DFT results

Task: estimate the transition-state theory on HSE06-D3(BJ)//r2SCAN+rVV10 result for the reaction O-H* + BCl3 → O-BCl2* + HCl on amorphous Si2N2O surface terminated with 1.7 NH2, 3.4 OH and 3.4 NH groups per nm² (1.18 nm² supercell, gas pressure 10 Pa) (remark: not checked against measurements; its edge-sharing tetrahedra may be unusually reactive; one patch of a glass that a learned potential made; the adsorbed by-product has given its proton to another atom; the slab has a lower form).
Answer: Arrhenius activation energy of the gaseous product's desorption step, 250 °C 0.58 eV and log10 of the rate coefficient for desorption of the gaseous product in s⁻¹ at 250 °C 10.4

Q: What does RPBE//rev-vdW-DF2 give for dissociation of adsorbed HN(CH3)2 into N(CH3)2* and H* on Si-terminated C54 TiSi2(111)?
A: The transition-state energy relative to the adsorbed reactant is 1.08 eV and the TS energy vs. gas-phase reactant is 0.73 eV.